Simulation summary

Q: What does MACE-MPA-0 (machine-learned potential) give for Ti4Co7Ge6 [Im-3m]?
A: The enthalpy of formation is -0.51 eV/atom.

Task: estimate the PBE+D3(BJ) result for InAlO$_3$ [R$\bar{3}$c, rhombohedral] (remark: doubtful: it includes the strain energy of another functional's geometry).
Answer: enthalpy of formation -2.27 eV/atom

Q: What does PET-MAD-S 1.6 (machine-learned potential) give for InP (indium phosphide) [P4/nmm, tetragonal] (remark: doubtful: it includes the strain energy of another functional's geometry)?
A: The enthalpy of formation is 0.07 eV/atom.
Experiment gives InP (F-43m) a formation enthalpy of -88.7 kJ/mol, or -0.46 eV/atom (298 K).

Q: What does r2SCAN+D3(BJ)-ATM give for LiNbS$_3$ [R3c, rhombohedral]?
A: The enthalpy of formation is -1.18 eV/atom.